First-principles data

rev-vdW-DF2//r²SCAN+rVV10 run on Br-exchanged Si(100)-(2×1):H (one H per dimer atom) with 3.4 H per nm² converted to Br, removal of one surface atom as SiBr2(g), 1.18 nm² supercell (remark: not checked against measurements; an upper bound) finished: removal energy (at the easiest site found, with any ligands taken from the surface) = 5.43 eV